DFT results

hybrid DFT (HSE06) gives NaPH2 (Fddd) a computed energy gap of 3.4 eV. r2SCAN+rVV10 gives SbClF2 (Ama2) a net magnetization of 0.0 μ_B/atom. DFT-PBE predicts that Ga5As3Te3 (Cm) has a computed smallest direct band-gap energy Eg,dir of 0.09 eV. DFT (r2SCAN) gives Rb2TlGaF6 (Fm-3m) a theoretical density of 5.07 g/cm³ and a cohesive energy Ec of 3.97 eV per atom.